Within PET-MAD-S 1.6 (machine-learned potential), Ga₂AlP₂As in P3m1, #156 is found to have an elastic constant C44 of 40.32 GPa. Within DFT-PBE, InSn2 in P21 is found to have a volume of 28.3 Å³/atom. A 2D slab of tetragonal PbO (1 layer) was studied in DFT (LDA), where its formation energy equals -1.16 eV/atom. Sn5GeN8 in Pm was studied in DFT-PBE, where its electron effective mass equals 0.11 m_e.